Formula  Case  Theory  Shortest Cu–Cu bond length [angstrom]  Length of the longest copper–copper bond [angstrom]  Surface–adsorbate Cu–Cl bond length [angstrom]
bare Cu(111)  surface Cu atom (bonded to 9 Cu, and to Cl of the adsorbate; level with the adsorbate-free surface's top heavy atom; one of 2 alike) beside intact adsorbed SiCl3, coverage 1.14 per nm²  r2SCAN+rVV10  2.51  2.55  2.72